DFT results

At the r²SCAN+rVV10 level, a surface Si atom (bonded to 3 N, and to F of the adsorbate; 1.8 Å below the adsorbate-free surface's top heavy atom) beside reacted hexafluorobutadiene (split into C4F5 (on N) and F (on Si)) on NH2/NH-terminated a-Si3N4 (4.3 NH2 nm⁻², 4.3 NH nm⁻²) (coverage = 0.86/nm2) (remark: one small patch, and a learned potential made the glass; the surface is metastable, as it has a lower form; other products may be lower) shows a length of the shortest silicon–nitrogen bond of 1.72 angstrom, a d_max(Si–N) of 1.77 angstrom and a Si–F bond length to the adsorbate of 1.60 angstrom.